Calculated properties

1. β-Si3N4(10-10) with a mixed termination of 4.5 NH2 nm⁻² and 4.5 NH nm⁻², etch step (*N)3SiF + HCl(g) → (*N)2SiClF + *NH (HCl breaking the Si-N back bond), in-plane cell area of 1.32 nm²: HSE06-D3(BJ)//r2SCAN+rVV10 calculated thin-slab energy gap before the reaction step, taking surface states into account 4.86 eV, position of the slab's highest filled level prior to reaction, with the vacuum level set to zero -5.67 eV, slab conduction band minimum (CBM) including surface states, relative to vacuum, before reaction -0.81 eV, calculated bandgap of the thin slab with surface states in the adsorbed-product configuration 4.75 eV
2. α-cristobalite SiO2(101) with 4.9 single silanols per nm², reaction O-Zr(C5H5)(NMe2)2* + H2O2 → O-Zr(C5H5)(NMe2)(OOH)* + HNMe2 (co-reactant's ligand exchange; following O-H* + ZrCp(NMe2)3 → O-Zr(C5H5)(NMe2)2* + HNMe2; the grafted Zr is bonded to one O of the surface), 1.63 nm² cell: HSE06-D3(BJ)//r2SCAN+rVV10 calculated E_LUMO − E_HOMO of the thin slab before the step (surface states counted) 4.97 eV, ε_HOMO of the starting slab relative to the vacuum level -5.95 eV, lowest unoccupied orbital energy of the unreacted slab on the vacuum scale -0.98 eV, calculated electronic gap of the thin slab model with its surface states in the TS structure 4.23 eV, calculated E_LUMO − E_HOMO of the thin slab after the step (surface states counted, any volatile product removed) 5.04 eV, E_HOMO (slab, vs. vacuum, after reaction, any gas product removed) -6.28 eV
3. Si(100)-(2×1), with one H on each dimer atom, etch step (*Si)2SiBr2 → the surface without it + SiBr2(g) (SiBr2 leaving; once the site has reacted with 1 HBr), 1.18 nm² cell: HSE06-D3(BJ)//r2SCAN+rVV10 (remark: its k-points omit Γ, so the gap may be too wide; the saddle covers only part of the step) calculated thin-slab bandgap (transition state, surface states included) 1.06 eV
4. NH2/OH/NH-terminated a-Si2N2O (1.7, 3.4 and 3.4 groups/nm², respectively), etch step (*N)(*O)2Si(NH2) + HF(g) → (*N)(*O)2SiF + NH3(g) (HF replacing NH2), at the Si atom initially bonded to two O (1.63, 1.64 Å) and two N (1.71, 1.72 Å), 1.71 Å bond cleaved, 1.18 nm² surface cell: HSE06-D3(BJ)//r2SCAN+rVV10 (remark: its edge-sharing tetrahedra may be unusually reactive; one patch of a glass that a learned potential made; one site of one small amorphous model; the surface is metastable, as it has a lower form) calculated post-step slab gap (thin slab, incl. surface states, free of gaseous products) 5.27 eV, highest occupied eigenvalue of the reacted slab, referenced to the vacuum level, with no gas-phase products present -6.60 eV, vacuum-aligned lowest unoccupied level of the product slab, free of gaseous products -1.33 eV
5. slab of Ge(110) whose top-layer atoms are each capped with one H, etch step (*Ge)(*GeH)2Ge(OH) + H2O(g) → (*GeH)2Ge(OH)2 + *GeH (H2O breaking the Ge-Ge back bond), in-plane cell area of 1.36 nm²: HSE06-D3(BJ)//r2SCAN+rVV10 (remark: its k-points omit Γ, so the gap may be too wide) calculated thin-slab energy gap before the reaction step, taking surface states into account 2.47 eV, position of the slab's highest filled level prior to reaction, with the vacuum level set to zero -5.30 eV, slab conduction band minimum (CBM) including surface states, relative to vacuum, before reaction -2.83 eV, calculated bandgap of the thin slab with surface states in the adsorbed-product configuration 2.49 eV